Calculations on a (100)-oriented PtCeSi surface (#109) (8.1 Å film) with r²SCAN yield a surface formation energy of 1.6 J/m2.
Calculations on the (001) surface of B-Ta2O5 (C2/c) (8.0 Å film) with WC (remark: doubtful: it includes the strain energy of another functional's geometry) yield a surface formation energy of 1.6 J/m2.
Calculations on a (100)-oriented NiYSiN surface (#129) (5.4 Å film) with r²SCAN+rVV10 yield a surface formation energy of 2.1 J/m2.
With PBEsol+D3(BJ), we obtain for a (110)-oriented Ga$_2$PSb surface (#122) (16.3 Å film) (remark: doubtful: it includes the strain energy of another functional's geometry) a surface formation energy of 1.0 J/m2.
Calculations on the (010) surface of TiSnS4 (P21/c) (9.2 Å film) with PBEsol yield a surface formation energy of -0.1 J/m2.
With r²SCAN+rVV10, we obtain for a (110)-oriented AlMo$_2$Ti surface (#216) (4.4 Å film) a surface formation energy of 2.5 J/m2.
Calculations on the (11-20) surface of Rb2K2CdP2 (R-3m) (11.6 Å film) with r²SCAN+D3(BJ) yield a surface formation energy of 0.3 J/m2.
With HSE06, we obtain for a (110)-oriented Zr$_2$Lu$_2$O$_7$ surface (#12) (10.9 Å film) a surface formation energy of 1.2 J/m2.
With WC, we obtain for a (100)-oriented Ga$_2$CuAsTe$_2$ surface (#119) (4.2 Å film) (remark: doubtful: it includes the strain energy of another functional's geometry) a surface formation energy of 0.5 J/m2.
With MS0, we obtain for a (010)-oriented Hg$_2$MgSeTe$_2$ surface (#8) (4.5 Å film) (remark: doubtful: it includes the strain energy of another functional's geometry) a surface formation energy of 0.2 J/m2.
With BEEF-vdW, we obtain for a (11-20)-oriented Cu$_3$Ag surface (#166) (5.3 Å film) (remark: doubtful: it includes the strain energy of another functional's geometry) a surface formation energy of 1.1 J/m2.
With HISS, we obtain for a (110)-oriented Ni$_4$TiMg$_3$ surface (#123) (10.5 Å film) (remark: doubtful: it includes the strain energy of another functional's geometry) a surface formation energy of 1.5 J/m2.
With PBEsol, we obtain for the (100) surface of UGeTe (I4/mmm) (8.1 Å film) a surface formation energy of 1.2 J/m2.
Calculations on the (100) surface of LaZr2Ir2 (I4/mmm) (4.5 Å film) with BEEF-vdW (remark: doubtful: it includes the strain energy of another functional's geometry) yield a surface formation energy of 1.5 J/m2.
Calculations on a (100)-oriented FeScSi surface (#139) (3.8 Å film) with PBEsol+SOC yield a surface formation energy of 2.2 J/m2.
Calculations on a (101)-oriented Ag$_2$ScY$_3$ surface (#123) (13.6 Å film) with rMS-RPBEl (remark: doubtful: it includes the strain energy of another functional's geometry) yield a surface formation energy of 1.1 J/m2.
With PBEsol, we obtain for a (110)-oriented ZnPt$_2$Sc surface (#123) (9.3 Å film) a surface formation energy of 1.3 J/m2.
Calculations on a (110)-oriented Au$_4$RhSc$_5$ surface (#123) (7.0 Å film) with PET-OMat-S (machine-learned potential) yield a surface formation energy of 1.1 J/m2.
With SevenNet-l3i5 (machine-learned potential), we obtain for a (110)-oriented RuMo$_4$Nb$_5$ surface (#123) (6.8 Å film) a surface formation energy of 2.1 J/m2.
With MACE-MPA-0 (machine-learned potential), we obtain for a (100)-oriented AlGaAsSb surface (#25) (14.6 Å film) a surface formation energy of 0.5 J/m2.
Calculations on a (0001)-oriented Zn$_6$CuZr$_2$ surface (#164) (11.0 Å film) with BEEF-vdW (remark: doubtful: it includes the strain energy of another functional's geometry) yield a surface formation energy of 1.1 J/m2.
With PET-MAD-S 1.6 (machine-learned potential), we obtain for the (11-20) surface of TiWN2 (P3m1) (4.6 Å film) a surface formation energy of 1.6 J/m2.
Calculations on a (010)-oriented VZrS$_4$ surface (#7) (18.1 Å film) with PBEsol yield a surface formation energy of 0.9 J/m2.
Calculations on a (110)-oriented GaFeHf$_4$ surface (#124) (9.0 Å film) with HSE06 (remark: doubtful: it includes the strain energy of another functional's geometry) yield a surface formation energy of 1.6 J/m2.
With r²SCAN+SOC, we obtain for a (11-20)-oriented TaZr$_2$C$_2$N surface (#156) (4.8 Å film) a surface formation energy of 3.3 J/m2.
With PET-MAD-S 1.6 (machine-learned potential), we obtain for a (311)-oriented Ag$_3$Pt surface (#221) (6.0 Å film) a surface formation energy of 1.3 J/m2.
With MACE-MPA-0 (machine-learned potential), we obtain for the (001) surface of SrCa3Rh (P-1) (14.1 Å film) a surface formation energy of 0.3 J/m2.
Calculations on the (001) surface of LaCoGe2 (Cmcm) (6.3 Å film) with PBEsol yield a surface formation energy of 1.3 J/m2.
Calculations on a (001)-oriented RuAsTe surface (#14) (14.7 Å film) with PBEsol yield a surface formation energy of 1.2 J/m2.
With CHGNet 0.3.0 (machine-learned potential), we obtain for a (110)-oriented half-Heusler BiNiHo surface (4.5 Å film) a surface formation energy of 0.6 J/m2.
With PET-OMat-S (machine-learned potential), we obtain for a (010)-oriented Cu$_2$MgSiSe$_3$Te surface (#8) (16.3 Å film) a surface formation energy of 0.4 J/m2.
Calculations on a (100)-oriented perovskite OsNaO$_3$ surface (10.7 Å film) with PBEsol yield a surface formation energy of 1.2 J/m2.